First-principles data

(11-20) LuCuO$_2$ surface (R-3m), 5.1 Å slab by DFT-HSE06 => mean distance to the nearest neighbour 1.898 Å, distance between the film's outermost nuclei 3.253 Å, shortest distance between two atoms 1.811 Å
Nb2CSi (P63/mmc), (11-20) surface, 4.8 Å film by DFT-HSE06 => density of states within about 0.2 eV of the Fermi level 0.287 states/eV per atom